Calculated properties

crystal; symmetry; theory; calculated VBM–CBM gap [eV]
Pb2Ti7SnO20; P2/c; HSE06; 2.71